Computed values

D513 Ni2Al3(11-20) / 4 atomic planes of hcp Ru(0001) / D513 Ni2Al3(11-20) junction, bottom-to-top order, 2:11:2 commensurate interface supercell (surface cells per layer), max. strain 3%, layer-to-layer twist of close-packed rows 2°, then 2°; RPBE (remark: the same calculation in r2SCAN missed its lab check; an idealized interface); work of adhesion (W_adh) of the upper Ni2Al3 to the Ru interlayer 3.34 J/m2
hcp Ru(0001) / 4 atomic planes of Mo2N (fcc metal with ordered N in half of its octahedral holes)(001) / hcp Ru(0001) junction, bottom-to-top order, 17:6:17 commensurate interface supercell (surface cells per layer), max. strain 2.3%, layer-to-layer twist of close-packed rows 4°, then 4°; RPBE (remark: the same calculation in r2SCAN missed its lab check; an idealized interface); adhesion strength as work of adhesion, Mo2N to overlying Ru 2.78 J/m2
CsCl-type RuAl(110) / MnP-type NiSi(010) junction, bottom-to-top order, 9:4 surface-cell match, maximum strain 2%, 9° twist between close-packed rows of successive crystals; RPBE (remark: the same calculation in r2SCAN missed its lab check; an idealized interface; a lower structure may exist); work of adhesion Wad of the RuAl (lower)/NiSi (upper) interface 3.44 J/m2
C11b-MoSi2(110)/B1-TaN(111) (11 atomic planes, Ta-terminated)/C11b-MoSi2(110) stack, bottom-to-top order, 3:7:3 commensurate interface supercell (surface cells per layer), max. strain 3.3%, layer-to-layer twist of close-packed rows 19°, then 19°; DFT (PBEsol) (remark: the same calculation in r2SCAN missed its lab check; an idealized interface; a lower structure may exist); work of adhesion, TaN and upper MoSi2 4.93 J/m2
Mo/Ti/Mo structure with (110)-oriented bcc Mo on both sides of 2 monolayers of (0001)-oriented hcp Ti, stacking listed from the bottom, 15:14:15 coincidence supercell, up to 0.9% strain, close-packed rows aligned; DFT (PBEsol) (remark: the same calculation in r2SCAN missed its lab check; an idealized interface; a layer is distorted or partly rebuilt); adhesion energy per unit area between the Ti and the upper Mo 5.17 J/m2
Ir(111) under a methylated silica monolayer that faces it with 4 methyl groups per Si8O12 cell, as a model for low-κ dielectrics; DFT (r2SCAN) (remark: not checked against measurements; an idealized interface); adhesion energy 0.053 J/m2
bcc W(001) / 4 atomic planes of rock-salt TiN(001) / bcc W(001) junction, ordered bottom → top, strained ≤2.9%, close-packed directions in parallel; DFT (PBEsol) (remark: the same calculation in r2SCAN missed its lab check; an idealized interface); adhesion strength as work of adhesion, TiN to overlying W 5.66 J/m2
bcc Mo(110) / L12 Ni3Si(111) junction, bottom-to-top order, 12:4 surface-cell match, maximum strain 2.5%, 7° twist between close-packed rows of successive crystals; DFT (PBEsol) (remark: the same calculation in r2SCAN missed its lab check; an idealized interface); adhesion work of Ni3Si atop Mo 4.60 J/m2
coincidence interface of tetragonal MoSi2(110) with bcc Ta(110), 3:7 surface unit cells, twist angle 24.7°, in-plane strain in Ta of 1.4% and -3.1%; r2SCAN+rVV10 (remark: the same calculation in r2SCAN missed its lab check; an idealized interface); adhesion energy 4.97 J/m2
bcc W(110) / 1 atomic plane of hcp Ti(0001) / bcc W(110) junction, stacking listed from the bottom, 15:14:15 coincidence supercell, up to 1.3% strain, close-packed rows aligned; DFT (PBEsol) (remark: the same calculation in r2SCAN missed its lab check; an idealized interface; a layer is distorted or partly rebuilt); adhesion energy per unit area between the Ti and the upper W 5.65 J/m2
BCC Nb (110)/HCP Ru (0001) heterostructure, bottom-to-top order, 9:11 surface-cell match, maximum strain 0.1%, 5° twist between close-packed rows of successive crystals; DFT (r2SCAN) (remark: this method missed its lab check; an idealized interface); work of adhesion between bottom Nb and top Ru 4.89 J/m2
junction formed by CsCl-type RuAl(110) on bcc W(110), bottom-to-top order, 11:6 surface-cell match, maximum strain 0.9%, 9° twist between close-packed rows of successive crystals; DFT (PBEsol) (remark: the same calculation in r2SCAN missed its lab check; an idealized interface); adhesion work of RuAl atop W 5.01 J/m2